| Crystal | Space group | Theory | Maximum local spin moment [μ_B] | E_mix (ref. HfTiV2O8 and HfTiNb2O8, both Cm) [meV/atom] |
|---|---|---|---|---|
| HfTiNbVO8 | Cm | r²SCAN | 1.514 | -57.90 |